DFT results

compound & system & functional & remark & result \\
\hline
amorphous InGaZnO4 (cooled at 3 K/ps) & Zn atom (bonded to 5 O; 3.17 Å from the defect) at interstitial H (charge +1; as a hydroxyl; nearest metals Ga at 2.3 Å, Ga at 2.4 Å, In at 2.6 Å, Ga at 3.0 Å and Ga at 3.0 Å) & HSE06 on r²SCAN geometries & such values missed their lab check; a learned potential made the glass & quadrupole coupling C_Q of ⁶⁷Zn -21.8 MHz \\
dehydrated a-SiO2 (strained, exposed Si sites, 1.4 free OH nm⁻²) & O atom (bonded to C and Hf, and to Si of the surface; O-C 1.43 Å, O-Hf 2.09 Å, O-surface Si 1.85 Å) of intact adsorbed Hf(OMe)4, surface concentration Γ = 0.69 nm⁻² & r²SCAN ΔSCF on r²SCAN+rVV10 geometries & not checked against measurements; one small patch, and a learned potential made the glass; the surface is metastable, as it has a lower form; at best metastable, as a reacted form is lower & core-level O 1s binding-energy shift (relative to O bonded to C and Hf in gaseous Hf(OMe)4) 1.98 eV; initial-state part of the O 1s shift (relative to O bonded to C and Hf in gaseous Hf(OMe)4) 2.57 eV; final-state (screening) part of the O 1s shift (relative to O bonded to C and Hf in gaseous Hf(OMe)4) -0.59 eV \\